Computed values

Crystal	Symmetry	Functional	Energy relative to the Pna21 phase [meV atom⁻¹]
stishovite (O$_{2}$Si)	-	PET-MAD-S 1.6 (machine-learned potential)	138.3
Al$_{2}$O$_{3}$	R3m, no. 160	MACE-MPA-0 (machine-learned potential)	77.46
GeN$_{2}$Zn	P2$_{1}$/c, no. 14	DFT-PBE	68.36
Sc2O3	R-3c	DFT (r2SCAN)	-57.83